Calculated properties

When Sc2Fe17C3 (R-3m) (-1.2% [0001] uniaxial strain) is calculated with GGA-PBEsol, the volume is 11.0 Å^3/atom.
When TaSiC2 (R3m) is calculated with GGA-PBE, the volume is 12.4 Å^3/atom.
We ran MACE-MPA-0 (machine-learned potential) on ordered Zn2Sn0.5Si0.5O4 (I-4) and found that its volume is 12.9 Å^3/atom.
We ran GGA-PBE on SiGe (Pmma) (-1.6% uniaxial strain along [001]) and found that its volume is 22.0 Å^3/atom.
When anti-CdCl2-type Cs2O ((0001) biaxial strain, ε = +1%) is calculated with WC, the calculated E_gap is 0.82 eV. When unstrained Cs2O (R-3m) is measured, the band gap is 2.0 eV (approximate).
When SrZrRu6Si4 (P6/mmm) is calculated with GGA-PBEsol, the lattice parameter along the a axis is 5.484 Å, the c-axis lattice parameter is 7.236 Å, the calculated density is 7.909 g/cm3, the mean nearest-neighbour (NN) spacing is 2.516 Å, the distance from ruthenium to the closest atom in its first coordination shell is 2.373 Å and the longest Ru bond length in the first coordination shell is 2.742 Å.
When B1 AgCl ((110) biaxial strain, ε = +3%) is calculated with MACE-MPA-0 (machine-learned potential), the total energy per atom referenced to zero strain is 3.446 meV per atom and the average in-plane stress (tensile positive) is 0.844 GPa.
We ran PBE+U on Gd4ZrNiBi9 (P2/c) and found that its lattice parameter along the a axis is 9.724 Å, its cell parameter along the b axis is 9.217 Å, its c-axis lattice parameter is 13.75 Å and its β (conventional cell) is 135.0 deg.
We ran GGA-PBE on AgCuHgI4 (P222) ((100) biaxial strain, ε = +0.8%) and found that its volume is 37.9 Å^3/atom.
When TaPtAl2 (I4/mmm) is calculated with GGA-PBEsol, the E_form is -0.31 eV atom⁻¹.
We ran PBE+D3(BJ) on ordered SnS0.5SeTe0.5 (P3m1) ((0001) biaxial strain, ε = +2%) and found that its strain component in the direction normal to (0001) is -2.455 %.
When LiGaO2 (P4/mmm) (+0.8% uniaxial strain along [001]) is calculated with SevenNet-l3i5+D3(BJ) (machine-learned potential), the total energy per atom referenced to zero strain is 0.746 meV per atom and the uniaxial stress σ (positive in tension) is 3.510 GPa.
When BaAl2HfO6 (R32) is calculated with r2SCAN+rVV10, the volume is 10.7 Å^3/atom.
We ran LDA (VWN) on Zr2CN (P4/mmm) and found that its calculated E_gap is 0.00 eV.
We ran Stillinger-Weber (force field) on ordered ZnTe0.25Se0.5S0.25 (P-42m) and found that its Voigt–Reuss–Hill shear modulus is 33.17 GPa, its polycrystalline Young's modulus (Hill) is 86.84 GPa, its elastic modulus C11 is 108.3 GPa, its elastic modulus C12 is 56.08 GPa, its elastic modulus C13 is 59.91 GPa and its elastic modulus C33 is 113.5 GPa.
We ran GGA-PBEsol on PtCoO2 (R-3m) (+3% uniaxial strain along [0001], other dimensions held) (remark: doubtful) and found that its electronic DOS in a window of about ±0.2 eV centered on the Fermi energy is 0.212 states/eV per atom.